First-principles data

| Compound | Case | Functional | Contribution of tin 5s atomic orbitals to the molecular orbital holding the excess electron in the dissociated anion [%] | Contribution of fluorine 2p atomic orbitals to the molecular orbital holding the excess electron in the dissociated anion [%] | Contribution of tin 5p atomic orbitals to the molecular orbital holding the excess electron in the dissociated anion [%] | Portion of the attached electron's MO in the fragmented anion not spanned by the occupied free-atom shells [%] | Root-mean-square (RMS) radius of the attached electron's orbital in the fragmented anion [Å] |
|---|---|---|---|---|---|---|---|
| gaseous SnF4(NCMe) | name: (acetonitrile)tetrafluorotin | ωB97M-V//ωB97X-D3(BJ) | 43 | 33 | 18 | 4 | 1.8 |
| gaseous SnF4(CO) | name: carbonyltetrafluorotin | ωB97M-V//ωB97X-D3(BJ) | 43 | 33 | 18 | 5 | 1.8 |